{"formula": "Mo4P3Te2", "sg": "R-3m", "xc": "the Boltzmann equation for a metal (on r²SCAN's electron-phonon coupling, with PBEsol's spin-orbit correction)", "electron MFP at room temperature (r²SCAN, incl. SOC correction if any) [nm]": 6.0, "ρph(300 K) from r2SCAN with any SOC correction [μΩ cm]": 39.28, "ρ(300 K) for 8 nm × 8 nm wire (r2SCAN, SOC-corrected where applicable) [μΩ cm]": 37.5, "Drude relaxation time at room temperature (r2SCAN, with any spin-orbit correction) [fs]": 13.8, "resistivity anisotropy ρ_max/ρ_min": 20.75, "phonon-limited resistivity along the most conductive direction at room temperature [μΩ cm]": 26.81}
{"formula": "TiW₇", "sg": "Im3̄m, no. 229", "xc": "the Boltzmann equation for a metal (on r²SCAN's electron-phonon coupling, with PBEsol's spin-orbit correction)", "electron MFP at room temperature (r²SCAN, incl. SOC correction if any) [nm]": 23.5, "ρph(300 K) from r2SCAN with any SOC correction [μΩ cm]": 6.74, "ρ(300 K) for 8 nm × 8 nm wire (r2SCAN, SOC-corrected where applicable) [μΩ cm]": 27.2, "Drude transport lifetime τtr at room temperature [fs]": 26.2, "resistivity anisotropy ρ_max/ρ_min (r2SCAN, with any spin-orbit correction)": 1.00, "r2SCAN electron-phonon resistivity at room temperature in the lowest-resistivity direction, including any SOC correction [μΩ cm]": 6.74}
{"formula": "HfZrAl5Si", "sg": "Pmma", "xc": "the Boltzmann equation for a metal (on r²SCAN's electron-phonon coupling, with PBEsol's spin-orbit correction)", "electron MFP at room temperature (r²SCAN, incl. SOC correction if any) [nm]": 13.0, "phonon contribution to the electrical resistivity at room temperature [μΩ cm]": 23.79, "ρ(300 K) for 8 nm × 8 nm wire (r2SCAN, SOC-corrected where applicable) [μΩ cm]": 29.8, "Drude relaxation time at room temperature (r2SCAN, with any spin-orbit correction) [fs]": 17.3, "resistivity anisotropy ρ_max/ρ_min (r2SCAN, with any spin-orbit correction)": 7.26, "r2SCAN electron-phonon resistivity at room temperature in the lowest-resistivity direction, including any SOC correction [μΩ cm]": 14.82}
{"formula": "Mo₄N₃", "sg": "Imm2, no. 44", "xc": "phonons alone in r²SCAN, at 300 K", "electron MFP at room temperature (r²SCAN, incl. SOC correction if any) [nm]": 2.9, "ρph(300 K) from r2SCAN with any SOC correction [μΩ cm]": 50.14}